Computed values

With mBJ, we obtain for In$_2$GaAl$_2$P$_5$ (Cm) (remark: doubtful) a mean electron effective mass of 0.19 electron masses.

Calculations on IrRhCu6 (P-6m2) (+2.4% biaxial strain in the (0001) plane, other dimensions held) with PET-OMat-S (machine-learned potential) yield a mean in-plane stress, positive in tension of 8.148 GPa.

Calculations on Zn$_3$SeTe$_2$ (P6$_3$mc) with Stillinger-Weber (force field) yield a lowest optical phonon at the zone centre (negative if imaginary) of 32.28 cm⁻¹.

With DFT-PBEsol, we obtain for ScGaAlN$_3$ (P3m1) a lowest optical phonon at the zone centre (negative if imaginary) of 134.7 cm⁻¹ and a mean electronic relative permittivity of 8.013.

With r2SCAN+SOC, we obtain for LiAuSe (P63/mmc) a calculated band gap of 0.00 eV.

With DFT-PBEsol, we obtain for Sr$_2$TiRuO$_6$ (P4/mbm) (remark: doubtful: it includes the strain energy of another functional's geometry) an energy relative to the I4/m order of 15.66 meV/atom.

With DFT-PBEsol, we obtain for NbGa$_2$ (P6/mmm) a formation energy of -0.17 eV per atom.

With DFT-PBE, we obtain for CaSc$_2$HfO$_6$ (R32) a formation energy of -3.25 eV per atom.